Simulation summary

crystal & symmetry & system & theory & remark & top optical phonon [cm⁻¹] \\
\hline
cubic FeCo$_{2}$Pb & Fm-3m & using the FeCo$_{2}$Ge cell parameters & HSE & without LO-TO splitting & 294 \\
Cd4PbS5 & I4/mmm & - & GGA-PBEsol & without LO-TO splitting & 275 \\
cubic CdCoNiPb & F-43m & using the CdRhNiPb cell parameters & GGA-PBEsol & without LO-TO splitting & 153 \\
ZrSn3O8 & Pmmm & - & r²SCAN & without LO-TO splitting & 777 \\
monoclinic ordered GaP$_{0.25}$Sb$_{0.75}$ & Cm & (001)-plane biaxial strain: -2.4% & CHGNet 0.3.0 (machine-learned potential) & without LO-TO splitting & 254 \\
HfNb5N6 & P-6m2 & - & MACE-MPA-0 (machine-learned potential) & without LO-TO splitting & 612 \\
TiAgAl6 & P4/mmm & - & HISS & without LO-TO splitting & 323 \\
rhombohedral ordered In$_{0.5}$Al$_{0.5}$Sb & R3m & under uniaxial strain of +1.6% in the [11-20] direction, other dimensions fixed & r²SCAN & without LO-TO splitting & 315 \\